Simulation summary

r2SCAN meta-GGA gives Cd$_{6}$S$_{5}$Se (space group P1, #1) an average electron effective mass of 0.14 m_0. r2SCAN meta-GGA predicts that YLuO$_{3}$ (yttrium lutetium oxide) (space group P3m1, #156) has an average electron effective mass of 0.81 m_0. r2SCAN meta-GGA predicts that Mg$_{2}$Cd$_{2}$ZnS$_{3}$Se$_{2}$ (space group P1, #1) has an average electron effective mass of 0.20 m_0. PBE+D3(BJ) gives BiSbS2I2 (space group Pmc21) an average electron effective mass of 0.32 m_0. GGA-PBE predicts that CsK$_{2}$ScV$_{2}$O$_{8}$ (space group P$\bar{3}$m1, #164) has an average electron effective mass of 1.30 m_0. PW91 gives InSbGaAl2As5 (space group Cm) an average electron effective mass of 0.22 m_0. DFT-LDA gives CdCl2 (space group R-3m) an average electron effective mass of 0.34 m_0. GGA-PBE gives Al$_{8}$P$_{7}$Sb (space group Cm, #8) (remark: doubtful) an average electron effective mass of 0.40 m_0. LDA (VWN) predicts that r-BN (space group R3m, #160) has an average electron effective mass of 0.50 m_0. WC gives LuSiGeNbO8 (space group I-4m2) an average electron effective mass of 2.39 m_0. TPSS gives In$_{2}$GaAl$_{3}$P$_{6}$ (indium gallium aluminum phosphide) (space group P31m, #157) an average electron effective mass of 0.33 m_0. DFT-LDA gives a two-dimensional structure of hexagonal MoTe$_{2}$ (3 layers) an average electron effective mass of 0.48 m_0. r2SCAN meta-GGA gives Zn$_{2}$CdSSe$_{2}$ (space group P1, #1) an average electron effective mass of 0.14 m_0. PBE+D3(BJ) gives a sheet of W4S3O5 (space group Cm) (2 layers) an average electron effective mass of 0.39 m_0. RPBE predicts that HfZrGe2O8 (space group I-4m2) has an average electron effective mass of 0.49 m_0. GGA-PBEsol gives SnGe$_{2}$N$_{4}$ (space group I$\bar{4}$2d, #122) an average electron effective mass of 0.15 m_0. optB88-vdW predicts that NaLiSi$_{4}$N$_{6}$ (space group Cm, #8) has an average electron effective mass of 0.44 m_0. r2SCAN meta-GGA predicts that Cd$_{9}$ZnHg$_{2}$S$_{12}$ (cadmium zinc mercury sulfide) (space group Cm, #8) has an average electron effective mass of 0.14 m_0. GGA-PBE predicts that Be$_{2}$Al$_{3}$GaO$_{8}$ (beryllium aluminum gallium oxide) (space group Pm, #6) has an average electron effective mass of 0.44 m_0. GGA-PBEsol predicts that Cs$_{4}$SnTeS$_{3}$ (space group R3m, #160) has an average electron effective mass of 0.51 m_0. MS2 gives Cd2I3Cl (space group R-3m) an average electron effective mass of 0.46 m_0. GGA-PBE gives InGaAl₄N₆ (space group R3, no. 146) an average electron effective mass of 0.24 m_0. r2SCAN+rVV10 predicts that Al$_{12}$P$_{10}$SbAs (space group Amm2, #38) has an average electron effective mass of 0.30 m_0. rVV10 predicts that Ti$_{4}$PdPt$_{3}$Sn$_{2}$Si$_{2}$ (space group Cmm2, #35) has an average electron effective mass of 0.66 m_0. r2SCAN meta-GGA gives RbAgIn$_{2}$Br$_{8}$ (rubidium silver indium bromide) (space group P$\bar{1}$, #2) an average electron effective mass of 0.41 m_0. rVV10 gives ordered Sn₀.₂₅Ge₀.₇₅Te₀.₁₂₅S₀.₁₂₅Se₀.₇₅ (space group Cm) (remark: doubtful) an average electron effective mass of 0.48 m_0. revPBE+D3(BJ) gives Al3P2As (space group Imm2) (remark: doubtful) an average electron effective mass of 0.32 m_0. DFT-LDA gives Zn$_{3}$AlGaO$_{6}$ (zinc aluminum gallium oxide) (space group Pm, #6) an average electron effective mass of 0.24 m_0. GGA-PBE gives BaSrCa$_{4}$F$_{12}$ (barium strontium calcium fluoride) (space group C2/m, #12) an average electron effective mass of 0.53 m_0. r2SCAN+D4 gives a two-dimensional structure of MgAl$_{2}$S$_{4}$ (magnesium aluminum sulfide) (space group R$\bar{3}$m, #166) (2 layers) (remark: doubtful: the result may have an error that comes from the set-up or the analysis) an average electron effective mass of 0.33 m_0. PBE+D3(BJ) predicts that a two-dimensional structure of AgAlCl$_{4}$ (silver aluminum chloride) (space group C2/m, #12) (1 layer) has an average electron effective mass of 0.44 m_0. GGA-PBE gives ScInN$_{2}$ (scandium indium nitride) (space group P3m1, #156) an average electron effective mass of 0.20 m_0.